DFT results

Mn2RuAl3 (Pmma, No. 51) by DFT (r2SCAN) => energy of formation -0.47 eV per atom